DFT results

compound	theory	result
AlH3 on Al-terminated θ-CuAl2(001)	rev-vdW-DF2	shortest Al-Cu distance (adsorbate Al, surface Cu) 2.54 Å; d_min(Al_ads-Al_surf) 2.61 Å; shortest H-Al distance (adsorbate H, surface Al) 1.73 Å; longest Al-H bond length in the adsorbate 1.83 Å
AlCl2* on Cu(111)	rev-vdW-DF2	shortest Al-Cu distance (adsorbate Al, surface Cu) 2.44 Å; shortest Cl-Cu distance (adsorbate Cl, surface Cu) 2.62 Å; longest Al-Cl bond length in the adsorbate 2.20 Å